Computed values

When a cubic CoAl(110)/cubic BaO(100) stack is calculated with r2SCAN+rVV10 (remark: this method failed a lab check: work of separation), the work per unit area to separate the interface into two free surfaces is 0.586 J/m².